Computed values

* WSi4C5 in R3m, neutral tungsten interstitial (W_i), 40-atom supercell: r2SCAN largest displacement magnitude among host-lattice atoms 0.270 Å
* BeY3CrS7 in P63, neutral sulfur interstitial (S_i), 24-atom supercell: r2SCAN (remark: not the ground state) largest displacement magnitude among host-lattice atoms 0.727 Å
* Hg8STe7 in Fmm2, neutral mercury interstitial (Hg_i), 32-atom supercell: r2SCAN largest displacement magnitude among host-lattice atoms 0.839 Å
* Ni3Zn4 in P63/m, neutral interstitial carbon (C_i), 28-atom supercell: r2SCAN largest displacement magnitude among host-lattice atoms 0.256 Å